First-principles data

1. Ta3Nb3C2S4 (space group P-3m1): MACE-MPA-0 (machine-learned potential) ΔEf -0.55 eV atom⁻¹